| compound | symmetry | theory | result |
|---|---|---|---|
| AuRhLa₄ | P4/mcc | r2SCAN meta-GGA | average Bader charge of La 0.83 e; average Bader charge of Rh -1.72 e; average Bader charge of Au -1.59 e |
| GaSnMoO6 | P42nm | r²SCAN+U | EFG tensor eigenvalue V_zz for Ga 3.27 ×10²¹ V/m²; Ga quadrupolar asymmetry parameter η_Q 0.60; Ga quadrupolar coupling constant C_Q (absolute value) 13.5 MHz; highest NQR transition frequency for Ga 7.16 MHz; EFG tensor eigenvalue V_zz for Sn 7.31 ×10²¹ V/m²; Sn quadrupolar asymmetry parameter η_Q 0.43 |